DFT results

[PBE+D3(BJ)] ordered In₀.₇₅Ga₀.₂₅S (P3m1): harmonic mean of the directional hole effective masses = 0.301 mₑ
[DFT (LDA)] δ2-MoN, -1% isotropic strain within the (0001) plane: DOS within ~0.2 eV of EF = 0.458 states/eV per atom, average Fermi velocity = 7.103 10⁵ m/s
[PET-OMAD-S (machine-learned potential)] Ga₆P₅As (P3m1), +1% isotropic strain within the (0001) plane: strain energy = 2.219 meV/atom, mean in-plane stress (negative in compression) = 1.718 GPa
[DFT (PBEsol)] YCu (Pm-3m), cell parameters taken from YRh (remark: doubtful): DOS within ~0.2 eV of EF = 0.554 states/eV per atom, average Fermi velocity = 6.108 10⁵ m/s
[DFT (PBEsol)] Yb₂SO (P4/mmm), biaxially strained by +2% in the (001) plane, cell otherwise fixed (remark: 4f levels left out): strain energy = 9.544 meV/atom, mean in-plane stress (negative in compression) = 4.229 GPa
[r²SCAN+D3(BJ)-ATM+SOC] In₂BiBr (Imm2), +2.25% isotropic strain within the (001) plane: DOS within ~0.2 eV of EF = 0.326 states/eV per atom, average Fermi velocity = 5.754 10⁵ m/s
[DFT (PBE)] LaPd₂As₂ (I4/mmm), cell parameters taken from CaPd₂As₂: calculated energy gap = 0.00 eV [expt.: unstrained LaPd2As2 (ThCr2Si2 type, collapsed tetragonal, I4/mmm): band gap = 0 eV (a metal, no gap)]
[DFT (PBE)] Sr2ZrTiO6 (P4/mmm), at 3 GPa: calculated energy gap = 2.36 eV
[DFT (LDA)] ordered Nb₀.₅Ta₀.₅Ga₃ (C2/m): DOS within ~0.2 eV of EF = 0.174 states/eV per atom
[r²SCAN+D3(BJ)] AgAlSSe (R3m), +1.5% isotropic strain within the (0001) plane (remark: without LO-TO splitting): highest phonon wavenumber at q = 0 (without LO–TO splitting) = 540 1/cm
[DFT (PBE)] HfSnSe₂Te₂, two-dimensional crystal, cell parameters taken from HfTiSe₂Te₂: average nearest-neighbor distance = 2.732 angstrom, geometric thickness (center to center of the outermost atoms) = 3.849 angstrom, mean bond length between the Sn site and its 6 nearest neighbours = 2.802 angstrom
[DFT (PBEsol)] zinc-blende GeC: conduction-band effective mass = 0.32 mₑ